DFT results

crystal  case  method  distance from the I atom to its nearest neighbour, Ga (charge +2) [Å]  displacement of the I atom from the lattice site (charge +2) [Å]  distance from the I atom to its nearest neighbour, Ga (charge 0) [Å]  displacement of the I atom from the lattice site (charge 0) [Å]
zinc blende gallium antimonide  I_Sb  HSE06  2.89  0.06  2.74  1.01